Calculated properties

Task: estimate the BEEF-vdW on rev-vdW-DF2 geometries result for an ordered monolayer of the amine C18H39N (R-NH2 → RNH2*, R = octadecyl) on α-Al₂O₃ (surface orientation (1-102), no adsorbates) (remark: not checked against measurements; a small difference, which magnifies errors).
Answer: ΔE per added molecule (2.74 → 4.11 molecules/nm², ΔE < 0 favorable) -2.3 eV

Task: estimate the optB88-vdW on rev-vdW-DF2 geometries result for an ordered monolayer of the silanetriol C18H40O3Si (O-H* + R-Si(OH)3 → O-Si(OH)2R* + H2O, R = octadecyl) on hydroxylated (-111) surface of monoclinic ZrO₂, with 4.5 bridging OH per square nanometre (remark: not checked against measurements; the silanes aren't cross-linked; a small difference, which magnifies errors; at one density or more, includes a rearrangement of the surface; at one density or more, protons moved, so the layer isn't quite the equation's product).
Answer: ΔE per added molecule (2.25 → 4.51 molecules/nm², ΔE < 0 favorable) -2.7 eV